First-principles data

| Compound | Space group | Theory | Remark | Energy of mixing ΔE_mix (reference states: Ca2SiSe4 and Ca2SiTe4, both in space group Cmmm) [meV per atom] |
|---|---|---|---|---|
| Ca2SiTe3Se | #38 | PET-OMat-S (machine-learned potential) | doubtful: the cell and its end members may not have kept one structure | 33.70 |